Calculated properties

## Pb3ZrTi2O9 in P4mm, -3% biaxial strain in the (001) plane
GGA-PBEsol results
strain perpendicular to the (001) plane: 8.525 %

## Sr3ZrHf2O9 in P4/mmm, #123, biaxially strained by -1.5% in the (001) plane
GGA-PBEsol results
strain perpendicular to the (001) plane: 0.655 %

## TiMoIr3Co3 in P-4m2, +1% biaxial strain in the (001) plane
GGA-PBEsol results
strain perpendicular to the (001) plane: -0.896 %

## Cr2Tl in I4/mmm, #139, biaxially strained by +1.5% in the (001) plane
GGA-PBEsol results
strain perpendicular to the (001) plane: -2.120 %

## Na2Mg5Sn3 in I4/mmm, #139, biaxially strained by +0.75% in the (001) plane
GGA-PBEsol results
strain perpendicular to the (001) plane: -0.963 %

## Ga2Al2PAs3 in P-4m2, #115, biaxially strained by +0.5% in the (001) plane
r²SCAN results
strain perpendicular to the (001) plane: -0.479 %

## AlAsO4 in I-4, #82, biaxially strained by +1.6% in the (001) plane
GGA-PBEsol results
strain perpendicular to the (001) plane: -1.163 %

## Sr3HfSnO7 in I4mm, #107, biaxially strained by +0.75% in the (001) plane
GGA-PBEsol results
strain perpendicular to the (001) plane: -0.435 %

## Sr2HfTiO6 in I4/m, +3% biaxial strain in the (001) plane
GGA-PBEsol results
strain perpendicular to the (001) plane: -1.618 %

## ε-Ti2N in P4_2/mnm, #136, biaxially strained by -0.8% in the (001) plane
r²SCAN results
strain perpendicular to the (001) plane: 0.389 %

## CoNiSi4 in P4/mmm, #123, biaxially strained by -3% in the (001) plane
GGA-PBEsol results
strain perpendicular to the (001) plane: 3.924 %

## ordered MgS0.5Se0.5 in P-4m2, #115, biaxially strained by -1% in the (001) plane
GGA-PBEsol results
strain perpendicular to the (001) plane: 1.428 %

## LaPd2P2 in I4/mmm, +3.6% biaxial strain in the (001) plane
GGA-PBEsol results
strain perpendicular to the (001) plane: -3.665 %

## Mn3S2Se in I-4m2, #119, biaxially strained by -2.4% in the (001) plane
GGA-PBE results
remark: not the ground state
strain perpendicular to the (001) plane: 3.277 %

## Mg6CdFeO8 in P4/mmm, #123, biaxially strained by +0.5% in the (001) plane
GGA-PBE results
strain perpendicular to the (001) plane: -0.430 %

## CoPt2NiAl4 in I4mm, +2% biaxial strain in the (001) plane
GGA-PBEsol results
strain perpendicular to the (001) plane: -3.292 %

## Sc5GaN6 in P4/mmm, #123, biaxially strained by +2% in the (001) plane
GGA-PBEsol results
strain perpendicular to the (001) plane: -1.173 %

## RhCuAl2 in P4mm, #99, biaxially strained by -1% in the (001) plane
GGA-PBE results
remark: doubtful
strain perpendicular to the (001) plane: 0.834 %

## ordered Cd0.5Zn0.5O in P-4m2, #115, biaxially strained by -2.4% in the (001) plane
GGA-PBEsol results
strain perpendicular to the (001) plane: 3.607 %

## HfZr2TiO8 in P-42m, -0.75% biaxial strain in the (001) plane
GGA-PBE results
strain perpendicular to the (001) plane: 0.606 %

## chalcopyrite CdGeAs2, biaxially strained by +0.75% in the (001) plane
r²SCAN results
strain perpendicular to the (001) plane: -0.896 %

## Hf3CrC2N2 in P4mm, #99, biaxially strained by +0.5% in the (001) plane
GGA-PBE results
strain perpendicular to the (001) plane: -0.181 %

## LiLaSb2 in P4/nmm, #129, biaxially strained by -1.5% in the (001) plane
GGA-PBEsol results
strain perpendicular to the (001) plane: 2.130 %

## tetragonal rutile SnO2, biaxially strained by -1.5% in the (001) plane
GGA-PBE results
strain perpendicular to the (001) plane: 1.074 %